{"compound": "hexagonal BaBr2", "space_group": "P-62m", "system": "+3% uniaxial strain along [1-100]", "method": "PBE0", "calculated smallest direct gap [eV]": 5.604}